First-principles data

When a C atom (in C3H9O4Si; bonded to 2 H, O and C) of the adsorbed product of the step O-SiHMe(OEt)* + O3 → O-SiH(OEt)(OOOMe)* (earlier: SiHMe(OEt)2 binds at O-H and loses OEt as EtOH) on SiO2(101) (α-cristobalite, single SiOH: 4.9 nm⁻²) (surface coverage 0.61 nm⁻²) is calculated with HSE06 ΔSCF on r2SCAN+rVV10 geometries (remark: its lab check passed, but had no case like this; the product may have lower forms), the C 1s core-level binding energy (CLBE, from the surface's pre-adsorption vacuum level, aligned to one measured peak) is 292.38 eV. We ran HSE06 ΔSCF on r2SCAN+rVV10 geometries on a C atom (bonded to 3 H and C; C-C 1.54 Å) of intact adsorbed ZnEt2 on monoclinic HfO2(001) after fluorination, with 7.6 F atoms/nm² in bridge sites (surface coverage 0.95 nm⁻²) (remark: its lab check passed, but had no case like this; one of several forms of this termination; the surface is metastable, as it has a lower form) and found that its C 1s core-level binding energy (CLBE, from the surface's pre-adsorption vacuum level, aligned to one measured peak) is 289.94 eV.